At the r2SCAN level, YIr$_2$In (#194) (uniaxial [1$\bar{1}$00] strain of +1.5%) (remark: doubtful: the average over energy may be far from the value at the Fermi level itself, and can even change the other way) shows a D(E) averaged from about 0.2 eV below to about 0.2 eV above E$_F$ of 0.951 states/eV per atom.
At the PBEsol level, CrMnNi$_6$ (#123) shows a net magnetic moment μ of 0.71 μB/atom.